r²SCAN gives tetragonal CePdAl3(100) (film thickness 6.4 Å) a density of states within about 0.2 eV of the Fermi level of 1.795 states/eV per atom.
PBEsol predicts that Sb(Te) (next to 1 Ga and 2 In) in a sheet of In2Ga4Te3S3 (dopant: Sb, 11.1%) (remark: doubtful) has a work function of 5.23 eV.
MACE-MPA-0 (machine-learned potential) predicts that monoclinic Sc2CrC2 in C2/m has an elastic Debye temperature of 581.9 K.
HSE06 predicts that trigonal HgSbAs(11-20) in P3m1 (film thickness 4.0 Å) has a calculated smallest direct gap of 0.526 eV.
BEEF-vdW predicts that monoclinic CaLa2Ni4Ga2(010) in C2/m (film thickness 6.2 Å) has a density of states within about 0.2 eV of the Fermi level of 0.836 states/eV per atom.
HSE06 predicts that Nb(Al)^0 (next to 8 Al, 2 Mo, 1 Nb and 1 Ti) in tetragonal TiNbMo2Al12 in I4/mmm (32-atom host supercell) has a density of states within about 0.4 eV of the Fermi level of 0.258 states/eV per atom.
HSE06 gives Ge3Sn2Pb3 in Fmm2 (remark: doubtful: it includes the strain energy of another functional's geometry) an energy of formation of 0.20 eV/atom.
HSEsol predicts that monoclinic Mg3SeTe2(010) in Cc (film thickness 13.3 Å) has a calculated smallest direct gap of 3.161 eV.
PBEsol predicts that hexagonal Ta2Co3Si in P63/mmc has an energy of formation of -0.56 eV/atom.
r²SCAN gives Ga(Al) (next to 11 Mo and 1 Nb) in orthorhombic NbMo11Al4 in Amm2 (1/8 substitution) a substitution energy of 0.23 eV.
r²SCAN predicts that monoclinic ordered Cd0.5Hg0.5Se0.25Te0.5S0.25 in Cm has a mean distance from Te to its 4 nearest neighbours of 2.822 Å and a mean distance from S to its 4 nearest neighbours of 2.600 Å.
HSE06 predicts that the (001) surface of LiBaGaP2 in C2/m (8.3 Å film) has a calculated smallest direct gap of 1.500 eV.